[a mean-field microkinetic model on rev-vdW-DF2 (worse than guessing on published processes)] thermal ALD growth of CoAl (Co(acac)2 → Al(CH3)3 → H2) on CoAl(110) with Al/Co termination, doses: 10 Pa for 2 s then 100 Pa for 10 s then 100 Pa for 10 s, with 5 s purges, acac: acetylacetonate (remark: this model missed its lab check; the model has no sink for the precursor's carbon, so any that stays limits growth; self-limited growth, off the film's composition): net Al growth per cycle at 400 °C = 6.0 atoms/nm², net Co growth per cycle at 400 °C = 1.0 atoms/nm²
[a mean-field microkinetic model on r²SCAN+rVV10//rev-vdW-DF2 (worse than guessing on published processes)] thermal ALD growth of Al3Sc (Sc(acac)3 → Al(CH3)3 → H2) on Al3Sc(111) with Al/Sc termination, doses: 10 Pa for 2 s then 100 Pa for 10 s then 100 Pa for 10 s, with 5 s purges, acac: acetylacetonate (remark: this model missed its lab check; the model has no sink for the precursor's carbon, so any that stays limits growth; saturation is unsure, as dense layers rebuild the surface; no growth of Al3Sc, with solid Sc2O3 favoured; that may be false, as this functional puts deposition too far uphill): net Al growth per cycle at 100 °C = 0.00 atoms/nm², net Sc growth per cycle at 100 °C = 0.00 atoms/nm²